Formula	Case	Method	Remark	Result
α-cristobalite SiO2(101) slab bearing 4.9 single silanols (≡Si-OH) per square nanometer of surface	band of the O-H stretch of weakly hydrogen-bonded OH bonded to Si (2 modes per cell) at the reacting site before the step Mo(CO)6 → Mo(CO)5* + CO, 1.6 nm² cell	DFT-PBEsol	not checked against measurements; rough, from few k-points	integrated IR absorption intensity per cell, summed over both in-plane polarisations 1000 km/mol
Si(001)-(2×1) surface terminated with hydrogen except at the reaction site	band of the bend of GeH bonded to Ge and Si (the higher in wavenumber of 2 such; one mode per cell) at the reacting site after the step GeH3* → GeH* + H2(g) (at the two atoms of one dimer (Ge-GeH3 and Ge-H)), 2.4 nm² cell	rev-vdW-DF2	not checked against measurements; the product may have lower forms	IR band intensity per simulation cell (electric field along the surface normal) 1.2 km/mol